Calculated properties

formula	case	functional	remark	result
amorphous In-Zn-O with In:Zn = 1:5	In atom (bonded to 5 O; 3.34 Å from the defect) at an O vacancy (charge +2; the missing O was bonded to 1 In and 3 Zn; nearest metals Zn at 1.7 Å, Zn at 1.9 Å, Zn at 2.5 Å, In at 2.7 Å and Zn at 3.3 Å)	r²SCAN	such values missed their lab check, which had only other elements; a learned potential made the glass; includes a lasting rearrangement of the glass	quadrupole coupling C_Q of ¹¹⁵In 135 MHz; field-gradient asymmetry η 0.72
In-Ga-Zn oxide (amorphous, 2:3:1 metal atomic ratio)	In atom (bonded to 4 O at 2.05 to 2.14 Å), defect-free, melt-quenched sample 3	r²SCAN	such values missed their lab check, which had only other elements; a learned potential made the glass; the sign means little, as η is near 1	quadrupole coupling C_Q of ¹¹⁵In -264 MHz; field-gradient asymmetry η 0.96
amorphous In-Ga-O with In:Ga = 1:1	In atom (with a share of the trapped electrons; neighbours O at 2.13 and 2.21 Å; nearest metal Ga at 3.15 Å; 2.82 Å from the defect) at interstitial H (charge -1; as a hydroxyl; nearest metals Ga at 2.4 Å, In at 2.7 Å, In at 2.8 Å, Ga at 3.0 Å and Ga at 3.1 Å)	HSE06 on r2SCAN geometries	such values missed their lab check, which had only other elements; a learned potential made the glass; it may ionize in a larger cell; metals trap two of the electrons, and in HSE06 such forms are almost never as stable as charge +1	quadrupole coupling C_Q of ¹¹⁵In 374 MHz; field-gradient asymmetry η 0.67
amorphous In-Ga-O with In:Ga = 1:5	In atom (bonded to 6 O; 3.84 Å from the defect) at an O vacancy (charge 0; the missing O was bonded to 1 In and 2 Ga; nearest metals Ga at 1.5 Å, Ga at 1.7 Å, In at 2.2 Å, Ga at 3.5 Å and Ga at 3.6 Å)	r²SCAN	such values missed their lab check, which had only other elements; a learned potential made the glass; the sign means little, as η is near 1	quadrupole coupling C_Q of ¹¹⁵In -245 MHz; field-gradient asymmetry η 0.94
In-Ga-Zn oxide (amorphous, 10:1:1 metal atomic ratio)	In atom (bonded to 5 O; 3.89 Å from the defect) at interstitial H (charge -1; as H on metal; nearest metals Zn at 1.9 Å, Ga at 2.0 Å, In at 2.1 Å, In at 3.1 Å and In at 3.1 Å)	r²SCAN	such values missed their lab check, which had only other elements; a learned potential made the glass; usually not the lowest form at this charge	quadrupole coupling C_Q of ¹¹⁵In -154 MHz; field-gradient asymmetry η 0.85
amorphous In-Zn-O with In:Zn = 2:1	In atom (bonded to 6 O; 3.87 Å from the defect) at an O vacancy with one H 3.8 Å away (charge -1; as H on metal; the missing O was bonded to 3 In and 1 Zn; the metals nearest to the vacant site are Zn at 1.8 Å, In at 1.8 Å, In at 2.2 Å, Zn at 2.9 Å and In at 3.2 Å)	r²SCAN	such values missed their lab check, which had only other elements; a learned potential made the glass; it may ionize in a larger cell; metals trap two of the electrons, and in HSE06 such forms are almost never as stable as charge +1	quadrupole coupling C_Q of ¹¹⁵In 230 MHz; field-gradient asymmetry η 0.62
In-Ga-Zn oxide (amorphous, 3:1:1 metal atomic ratio)	In atom (bonded to 5 O; 2.72 Å from the defect) at interstitial H (charge -1; as a hydroxyl; nearest metals In at 2.3 Å, Zn at 2.3 Å, Zn at 2.6 Å, In at 2.7 Å and In at 2.8 Å)	HSE06 on r2SCAN geometries	such values missed their lab check, which had only other elements; a learned potential made the glass; it may ionize in a larger cell; metals trap two of the electrons, and in HSE06 such forms are almost never as stable as charge +1; the sign means little, as η is near 1	quadrupole coupling C_Q of ¹¹⁵In 232 MHz
amorphous In-Zn-O with In:Zn = 1:2	In atom (bonded to 6 O; 2.85 Å from the defect) at interstitial H (charge -1; as H on metal; nearest metals In at 1.9 Å, In at 2.0 Å, Zn at 2.8 Å, In at 2.9 Å and Zn at 3.1 Å)	HSE06 on r2SCAN geometries	such values missed their lab check, which had only other elements; a learned potential made the glass; usually not the lowest form at this charge; the sign means little, as η is near 1	quadrupole coupling C_Q of ¹¹⁵In 371 MHz
In-Ga-Zn oxide (amorphous, 5:1:6 metal atomic ratio)	In atom (neighbours O at 2.09, 2.11, 2.25 and 2.26 Å; H at 1.82 Å; nearest metal Zn at 2.86 Å; 1.82 Å from the defect) at an O vacancy with one H 2.4 Å away (charge -1; as H on metal; the missing O was bonded to 1 In and 2 Zn; the metals nearest to the vacant site are Zn at 1.5 Å, Zn at 1.6 Å, In at 2.4 Å, Zn at 2.8 Å and Zn at 2.9 Å)	r²SCAN	such values missed their lab check, which had only other elements; a learned potential made the glass; it may ionize in a larger cell; metals trap two of the electrons, and in HSE06 such forms are almost never as stable as charge +1	quadrupole coupling C_Q of ¹¹⁵In 289 MHz; field-gradient asymmetry η 0.68
In-Ga-Zn oxide (amorphous, 4:2:3 metal atomic ratio)	In atom (bonded to 6 O; 2.72 Å from the defect) at an O vacancy with one H 3.4 Å away (charge -1; as H on metal; the missing O was bonded to 1 In, 1 Ga and 2 Zn; the metals nearest to the vacant site are In at 1.4 Å, In at 2.1 Å, In at 2.1 Å, Zn at 3.0 Å and Ga at 3.4 Å)	r²SCAN	such values missed their lab check, which had only other elements; a learned potential made the glass; metals trap two of the electrons, and in HSE06 such forms are almost never as stable as charge +1; the sign means little, as η is near 1	quadrupole coupling C_Q of ¹¹⁵In -141 MHz; field-gradient asymmetry η 0.93
amorphous In-Ga-O with In:Ga = 2:1	In atom (with a share of the trapped electrons; neighbours O at 2.05, 2.20, 2.28 and 2.52 Å; nearest metal In at 2.97 Å; 1.61 Å from the defect) at an O vacancy with one H 4.1 Å away (charge -1; as H on metal; the missing O was bonded to 1 In and 2 Ga; the metals nearest to the vacant site are In at 1.6 Å, In at 1.6 Å, In at 2.9 Å, In at 3.2 Å and Ga at 3.5 Å)	r²SCAN	such values missed their lab check, which had only other elements; a learned potential made the glass; metals trap two of the electrons, and in HSE06 such forms are almost never as stable as charge +1	quadrupole coupling C_Q of ¹¹⁵In -415 MHz; field-gradient asymmetry η 0.51
amorphous In-Ga-Zn oxide (In:Ga:Zn = 4:1:1)	In atom (bonded to 5 O; to 6 O without the defect; 2.71 Å from the defect) at an O vacancy (charge 0; the missing O was bonded to 4 In; nearest metals In at 1.9 Å, In at 2.2 Å, In at 2.3 Å, In at 2.7 Å and In at 3.9 Å)	LAK on r2SCAN geometries	such values missed their lab check, which had only other elements; a learned potential made the glass	quadrupole coupling C_Q of ¹¹⁵In -179 MHz
low-density amorphous InGaZnO₄ (5.53 g/cm³)	In atom (with a share of the trapped electrons; neighbours O at 2.22, 2.23 and 2.26 Å; H at 1.82 Å; nearest metal In at 2.84 Å; 1.82 Å from the defect) at an O vacancy with one H 2.5 Å away (charge -1; as H on metal; the missing O was bonded to 4 In; the metals nearest to the vacant site are In at 1.9 Å, In at 2.0 Å, In at 2.5 Å, In at 2.7 Å and Ga at 3.6 Å)	r²SCAN	such values missed their lab check, which had only other elements; a learned potential made the glass; metals trap two of the electrons, and in HSE06 such forms are almost never as stable as charge +1; includes a lasting rearrangement of the glass	quadrupole coupling C_Q of ¹¹⁵In -336 MHz; field-gradient asymmetry η 0.34
amorphous In-Ga-O with In:Ga = 1:2	In atom (bonded to 5 O; 2.54 Å from the defect) at an O vacancy (charge +2; the missing O was bonded to 1 In and 2 Ga; nearest metals Ga at 1.7 Å, Ga at 2.0 Å, In at 2.5 Å, Ga at 3.0 Å and Ga at 3.0 Å)	HSE06 on r2SCAN geometries	such values missed their lab check, which had only other elements; a learned potential made the glass	quadrupole coupling C_Q of ¹¹⁵In 252 MHz
amorphous In₂O₃ (a-In₂O₃)	In atom (bonded to 5 O; to 6 O without the defect; 2.25 Å from the defect) at an O vacancy (charge +2; the missing O was bonded to 3 In; nearest metals In at 2.3 Å, In at 2.3 Å, In at 2.6 Å, In at 3.0 Å and In at 3.5 Å)	r²SCAN	such values missed their lab check, which had only other elements; a learned potential made the glass; includes a lasting rearrangement of the glass	quadrupole coupling C_Q of ¹¹⁵In 314 MHz; field-gradient asymmetry η 0.78
In-Ga-Zn oxide (amorphous, 1:4:1 metal atomic ratio)	In atom (bonded to 6 O; 3.69 Å from the defect) at an O vacancy (charge 0; the missing O was bonded to 1 In, 2 Ga and 1 Zn; nearest metals Ga at 1.5 Å, Zn at 1.7 Å, Ga at 2.3 Å, In at 2.3 Å and Ga at 3.5 Å)	r²SCAN	such values missed their lab check, which had only other elements; a learned potential made the glass	quadrupole coupling C_Q of ¹¹⁵In -303 MHz; field-gradient asymmetry η 0.53